At the HSEsol level, the SnCuPdSc(110) surface (space group F4̄3m) (6.8 Å film) shows a computed band gap of 0.00 eV.
At the OFR2 level, the CoZr₃Ge₂(100) surface (space group Pnma) (10.6 Å film) (remark: doubtful: it includes the strain energy of another functional's geometry) shows a surface energy of 1.74 J/m2.